Simulation summary

r2SCANh run on La3CuSnS7 (space group No. 173) finished: net magnetic moment μ = 0.00 Bohr magnetons per atom
r2SCAN run on RbCo2In9 (space group No. 191) finished: net magnetic moment μ = 0.00 Bohr magnetons per atom
HSE06+D3 run on RaInAlTe4 (space group No. 82) finished: net magnetic moment μ = 0.00 Bohr magnetons per atom
PBE run on Li6MgSi2 (space group P3m1) finished: net magnetic moment μ = 0.00 Bohr magnetons per atom
r2SCAN run on Pt2CuCd (space group No. 123) finished: net magnetic moment μ = 0.00 Bohr magnetons per atom
r2SCAN run on tricesium bismuthide (Cs3Bi) (space group No. 221) finished: net magnetic moment μ = 0.00 Bohr magnetons per atom
r2SCAN run on LaAgAs (space group No. 129) finished: net magnetic moment μ = 0.00 Bohr magnetons per atom
PBE run on monocalcium ferrite (CaFe2O4) (space group No. 141) finished: net magnetic moment μ = 0.00 Bohr magnetons per atom
r2SCAN run on RbFeO2 (space group Pna21) finished: net magnetic moment μ = 0.00 Bohr magnetons per atom
r2SCANh run on Li3Ba2NbN4 (space group No. 15) finished: net magnetic moment μ = 0.00 Bohr magnetons per atom
r2SCAN+U run on CoVO3 (space group P-1) finished: net magnetic moment μ = 0.00 Bohr magnetons per atom
r2SCAN run on B8O11Cl2 (space group No. 36) finished: net magnetic moment μ = 0.00 Bohr magnetons per atom